Simulation summary

crystal  symmetry  method  volume [Å³ per atom]
Sc3AlN4  Pmmm  GGA-PBE  10.9